Formula	Space group	Method	Remark	Excess enthalpy over a mechanical mixture of Cm In4Ga2Se3S3 and Cm In4Al2Se3S3 [meV/atom]
In4AlGaSe3S3	Cm	PBE+D3	doubtful: it includes the strain energy of another functional's geometry	-7.633